a-InGaZnO₄ (low density, 4.75 g/cc), nearest metal to an H on metal at interstitial H (charge -1)
functional: LAK on r2SCAN geometries
remark: such values missed their lab check; a learned potential made the glass; most sites include a lasting rearrangement of the glass; most sites probably have a lower form
⁶⁷Zn nuclear quadrupole coupling constant C_Q (mean absolute value, 7 sites with Zn in that position): 21.8 MHz
smallest absolute ⁶⁷Zn NQCC (C_Q) of 7 sites with Zn in that position: 13.1 MHz
⁶⁷Zn C_Q magnitude (max of 7 Zn sites): 53.6 MHz
standard deviation (1σ) of the magnitude of the ⁶⁷Zn quadrupolar coupling constant C_Q over 7 Zn sites: 14.3 MHz